DFT results

tetragonal ordered W0.1Mo0.9(110) surface in P4/mmm, thickness t = 4.4 Å; DFT (r2SCAN); computed band gap 0.00 eV
Sr2Ag2In in C2/c, (100) surface, 10.3 Å film; DFT (LDA); computed band gap 0.00 eV
orthorhombic Zn2CdS3(100) surface in Imm2, thickness t = 7.7 Å; DFT (r2SCAN); computed band gap 2.60 eV
tetragonal InPd2Mg3(110) surface in P4/mmm, thickness t = 8.7 Å; hybrid DFT (HSE06); computed band gap 0.00 eV
tetragonal ordered Sn0.125Ge0.125Si0.75 in P-42m; WC (remark: doubtful: the gap is so narrow that the bands may be crossed or inverted); computed band gap 0.05 eV
monoclinic GaCuV2(010) surface in P21/m, thickness t = 9.4 Å; hybrid DFT (HSE06); computed band gap 0.00 eV
Cs4K3RbHg4Te4 in P222; revM06; computed band gap 3.61 eV
FeBi2F8 in C2/m, (100) surface, 9.3 Å film; hybrid DFT (HSE06); computed band gap 2.08 eV